Simulation summary

PhSH adsorbed on amorphous SiO2 with 4.1 F per nm², non-dissociative adsorption, θ = 0.69 nm⁻² | RPBE-D3//r²SCAN+rVV10 (remark: not checked against measurements; one small patch, and a learned potential made the glass; the surface is metastable, as it has a lower form) | adsorbate binding energy E_b (more negative = stronger binding): -0.62 eV
HfCp2Cl2 adsorbed on Si(100)-(2×1), with one Cl on each dimer atom, coverage 0.85 per nm², intact | r²SCAN+rVV10 (remark: not checked against measurements) | adsorbate binding energy E_b (more negative = stronger binding): -0.56 eV
SiBr4/hydroxylated m-ZrO2(-111), bridging OH density 4.5 nm⁻², non-dissociative adsorption, θ = 0.75 nm⁻² | rev-vdW-DF2//r²SCAN+rVV10 (remark: not checked against measurements; partly dissociated, with a bond stretched by over 18%; a bond of the surface opens) | adsorbate binding energy E_b (more negative = stronger binding): -1.85 eV
Al(C2H5)2F adsorbed on Al/Ni-terminated NiAl(110) | optB88-vdW//rev-vdW-DF2 (remark: the same calculation in rev-vdW-DF2 missed its lab check) | adsorption energy ΔE_ads (exothermic negative): -1.58 eV | formation energy referenced to solid Al and gas-phase CH4, HF and H2: -0.32 eV
TaCl5 on O-precovered Ru(0001) (quarter monolayer, hcp hollows, 2×2 periodicity), non-dissociative adsorption, θ = 0.99 nm⁻² | vdW-DF2 (remark: not checked against measurements) | adsorbate binding energy E_b (more negative = stronger binding): -1.66 eV
benzotriazole adsorbed on hydroxylated anatase TiO2(001), with 4.7 terminal OH per nm², coverage 0.78 per nm², intact | rev-vdW-DF2//r²SCAN+rVV10 (remark: not checked against measurements; the real surface's reconstruction is left out) | adsorbate binding energy E_b (more negative = stronger binding): -0.96 eV
BH2I/Mo(321) adsorption system | rev-vdW-DF2 (remark: this method missed its lab check) | adsorption energy ΔE_ads (exothermic negative): -3.35 eV | formation energy relative to BH3(g), HI(g) and H2(g): -4.05 eV
Pt(MeCp)Me3 adsorbed on bare TiN(111), ending in Ti, non-dissociative adsorption, θ = 1.08 nm⁻² | rev-vdW-DF2 (remark: the same calculation in r2SCAN+rVV10 missed its lab check; partly dissociated, with a bond stretched by over 18%; may include a change of the slab's magnetic state; at best metastable, as a reacted form is lower in r2SCAN+rVV10) | adsorbate binding energy E_b (more negative = stronger binding): -2.69 eV
SiMe4 adsorbed on β-Si3N4(0001) with 6.0 OH and 6.0 NH per nm², non-dissociative adsorption, θ = 0.67 nm⁻² | ωB97M-V//r²SCAN+rVV10 (remark: not checked against measurements; the surface is metastable, as it has a lower form) | adsorbate binding energy E_b (more negative = stronger binding): -0.42 eV
HfCl4/a-HfO2, clean amorphous surface, non-dissociative adsorption, θ = 0.84 nm⁻² | HSE06-D3//r²SCAN+rVV10 (remark: not checked against measurements; partly dissociated, with a bond stretched by over 18%; one small patch, and a learned potential made the glass; at best metastable, as a reacted form is lower in r2SCAN+rVV10) | adsorbate binding energy E_b (more negative = stronger binding): -3.98 eV
GaMe3 adsorbed on a free monolayer of WS2, coverage 0.72 per nm², intact | RPBE-D3//r²SCAN+rVV10 (remark: not checked against measurements) | adsorbate binding energy E_b (more negative = stronger binding): -0.56 eV
CH3NCH2 adsorbed on the Si-terminated (112) surface of tetragonal WSi2 | optB88-vdW//rev-vdW-DF2 (remark: the same calculation in rev-vdW-DF2 missed its lab check; the surface itself rearranges) | adsorption energy ΔE_ads (exothermic negative): -1.79 eV | formation energy relative to CH4(g), NH3(g) and H2(g): 1.26 eV
pyrrole adsorbed on fluorinated α-Al2O3(0001), with 15.3 bridging F per nm², non-dissociative adsorption, θ = 0.73 nm⁻² | r²SCAN+rVV10 (remark: not checked against measurements) | adsorbate binding energy E_b (more negative = stronger binding): -0.35 eV
SiCl4(ads) on Mo3Si(110) with Si termination | optB88-vdW//rev-vdW-DF2 (remark: the same calculation in rev-vdW-DF2 missed its lab check) | adsorption energy ΔE_ads (exothermic negative): -0.54 eV | formation energy relative to HCl(g), SiH4(g) and H2(g): -3.80 eV
CH3C(CH2)OH(ads) on RuAl(100) with Al termination | r²SCAN+rVV10//rev-vdW-DF2 (remark: the same calculation in rev-vdW-DF2 missed its lab check) | adsorption energy ΔE_ads (exothermic negative): -1.28 eV | formation energy relative to CH4(g), H2O(g) and H2(g): 2.45 eV
C2H2/TiSi(210) adsorption system (Si-terminated surface, crystal axes chosen so that b < c < a) | rev-vdW-DF2 (remark: this method missed its lab check) | adsorption energy ΔE_ads (exothermic negative): -2.58 eV | energy of formation from CH4(g) and H2(g): 1.92 eV